formula, measured, theory, remark, result
PdSe(001) on LaCuO2(01-12), -, r²SCAN+rVV10, -, interface separation energy 0.80 J/m2; closest atomic contact across the interface 2.04 Å; interface dipole Δ 1.46 eV
GaSb/Mg0.875Hg0.125Se interface on GaSb(110), -, HSE06 + spin-orbit coupling, this method failed a lab check: barrier for electrons, barrier height for electrons going from GaSb to Mg0.875Hg0.125Se -0.217 eV
WRh3/GaN(000-1), -, DFT-r2SCAN, -, interface energy per unit area 1.35 J/m2
NbGa3/Ge(001), -, DFT-r2SCAN, -, interface energy per unit area 1.05 J/m2
InAs/AlSb on InAs(001), "the interface of AlSb with InAs: conduction band offset 1.35 eV (AlSb's edge is the higher, 300 K), valence band offset 0.13 eV (AlSb's edge is the higher, (001) face)", HSE06 + spin-orbit coupling, -, barrier height for electrons going from InAs to AlSb 1.351 eV; barrier height for holes going from InAs to AlSb -0.231 eV; computed band gap of InAs 0.300 eV; computed band gap of AlSb 1.419 eV
CaIn2P2(0001) on trigonal La2O3(0001), -, r²SCAN+rVV10, -, interface separation energy 0.74 J/m2; closest atomic contact across the interface 3.25 Å; interface dipole Δ 0.45 eV
YGe/GaAs(110), -, r²SCAN with HSE06 band edges, this method failed its lab check, Schottky barrier Φ_n 0.27 eV; Schottky barrier Φ_p 0.95 eV
SnO(001) on SrHfO3(010), -, r²SCAN+rVV10, -, interface separation energy 0.44 J/m2; closest atomic contact across the interface 3.18 Å; interface dipole Δ 0.03 eV
Pd2Si on O-terminated diamond(111), -, r²SCAN with HSE06 band edges, this method failed its lab check, Schottky barrier Φ_n 3.73 eV; Schottky barrier Φ_p 1.56 eV
Nb3Be electrode on a-SiO2, -, r²SCAN with HSE06 band edges, a learned potential made the glass; doubtful, Schottky barrier Φ_p 5.124 eV
hexagonal BN(0001) on Pd(111), -, r²SCAN+rVV10, this method missed its lab check, out-of-plane static dielectric constant of the film 3.25
AlGaN2(100) [wurtzite (11-20)]/HfSiO4(110) heterointerface, -, r²SCAN+rVV10 with HSE06 band edges, -, barrier height for holes going from AlGaN2 to HfSiO4 2.24 eV; barrier height for electrons going from HfSiO4 to AlGaN2 -0.66 eV
ScPt3(100) on ZnAs2(100), -, r²SCAN+rVV10, this method failed a lab check: work of separation, interface separation energy 2.48 J/m2
ScGe/c-BN(001), -, DFT-r2SCAN, -, interface energy per unit area 1.60 J/m2
I-42d ZnSiAs2(110) on F-43m GaP(110), -, DFT-HSE06, not checked against measurements, barrier height for holes going from ZnSiAs2 to GaP 0.38 eV; barrier height for electrons going from GaP to ZnSiAs2 -0.14 eV
Fm-3m Co(100) on Fm-3m BaO(100), -, r²SCAN+rVV10 with HSE06 band edges, this method failed a lab check: a barrier's change between two metals on one substrate, Schottky barrier Φ_n 0.77 eV; Schottky barrier Φ_p 2.46 eV
"largely disordered BaRu electrode on a-Al2O3, with 2 O/nm² at the interface", -, r²SCAN with HSE06 band edges, a learned potential made the glass; doubtful, Schottky barrier Φ_p 5.32 eV
amorphous Ta0.6Al0.4O2.1 on InGaAs2, -, dielectric-dependent PBE0, a learned potential made the glass; this method failed its lab check, computed insulator band gap 6.367 eV
Fm-3m TbTe(100) on Fm-3m CaS(100), -, r²SCAN+rVV10, this method failed a lab check: work of separation, interface separation energy 0.45 J/m2
Ir(111) on Nb3Ge(111), -, r²SCAN+rVV10, -, interface separation energy 4.80 J/m2; closest atomic contact across the interface 2.54 Å; CPD 1.92 eV
MgCN2(01-12)/NiTiO3(10-11) heterointerface, -, r²SCAN+rVV10 with HSE06 band edges, -, barrier height for holes going from MgCN2 to NiTiO3 0.19 eV; barrier height for electrons going from NiTiO3 to MgCN2 1.05 eV
Ba(110) coating on LaAlO3(11−20), -, r²SCAN+rVV10 with HSE06 band edges, -, Schottky barrier Φ_n 0.74 eV
InI(010) on MgTe2(110), -, r²SCAN+rVV10, -, interface separation energy 0.38 J/m2; closest atomic contact across the interface 2.72 Å; interface dipole Δ -0.61 eV
ZrB12(100)/SrO(100) stack, -, r²SCAN+rVV10 with HSE06 band edges, this method failed a lab check: a barrier's change between two metals on one substrate, Schottky barrier Φ_n 0.79 eV; Schottky barrier Φ_p 3.98 eV
Ga0.25In0.75As/Al0.5625In0.4375As interface on Al0.5625In0.4375As(001), -, HSE06 + spin-orbit coupling, -, barrier height for electrons going from Ga0.25In0.75As to Al0.5625In0.4375As 0.735 eV; barrier height for holes going from Ga0.25In0.75As to Al0.5625In0.4375As 0.398 eV; computed band gap of Ga0.25In0.75As 0.456 eV; computed band gap of Al0.5625In0.4375As 1.589 eV
TiAl/SiGe(110), -, r²SCAN with HSE06 band edges, this method failed its lab check, Schottky barrier Φ_n 0.55 eV; Schottky barrier Φ_p 0.48 eV
Sr2Ge(100) on ScAlN2(010) [wurtzite (10-10)], -, r²SCAN+rVV10, -, interface separation energy 1.54 J/m2; closest atomic contact across the interface 2.57 Å; interface dipole Δ 0.14 eV
ZrTe(11-20) on CeO2(111), -, r²SCAN+rVV10, this method failed a lab check: work of separation, interface separation energy 2.20 J/m2
InSe/PtSSe van der Waals heterostructure, -, r²SCAN+rVV10 with HSE06 band edges, -, barrier height for electrons going from PtSSe to InSe -0.169 eV
"crystalline Nb electrode on a-Al2O3, with 7 O/nm² at the interface", -, DFT-r2SCAN, a learned potential made the glass, work function of the separated electrode 4.690 eV; unrelaxed W_sep 1.602 J/m2
Nb(110) coating on Al-terminated Ti2AlN(0001), -, r²SCAN+rVV10, -, interface spacing 2.26 Å
YPt3/4H-SiC(0001), -, r²SCAN with HSE06 band edges, this method failed its lab check, Schottky barrier Φ_n 1.63 eV; Schottky barrier Φ_p 1.51 eV